Computed values

With r2SCAN, we obtain for the V_Ti–S complex in Ti$_{2}$N (P4$_{2}$/mnm, tetragonal) (S coordination: 5 Ti + 4 N) (remark: not checked against measurements; the lowest interstitial has a host atom off its site, which may take a high barrier to reach; in the undisturbed crystal it would dissolve less, bind to vacancies more strongly and perhaps move faster) an interstitial S–vacancy binding energy without zero-point correction (positive = attractive) of 1.37 eV and an interstitial S–vacancy binding energy including zero-point energy (positive = attractive) of 1.39 eV.
With RPBE on rescaled r²SCAN geometries, we obtain for vacancy-trapped sulfur in Ta (P4$_{2}$/mnm, tetragonal) (most stable of the nonequivalent Ta vacancy sites, S neighboring 8 Ta) (remark: not checked against measurements; includes the vacancy's move to another kind of site) an interstitial S–vacancy binding energy without zero-point correction (positive = attractive) of 2.99 eV and a zero-point-corrected vacancy binding energy E$_{bind}$ of interstitial S (ZPE from r2SCAN, positive when binding is favorable) of 3.02 eV.